First-principles data

| compound | method | remark | result |
|---|---|---|---|
| non-crystalline Ge-Te-S-Sb (32.2 at.% Te, 15.8 at.% S and 14 at.% Sb, balance Ge) | hybrid DFT (HSE06) | a learned potential made the glass | calculated electronic band gap ignoring tail states 1.409 eV |
| non-crystalline Se-S-As (31 at.% S and 13 at.% As, balance Se) | DFT (r2SCAN) | a learned potential made the glass | static k value 7.127 |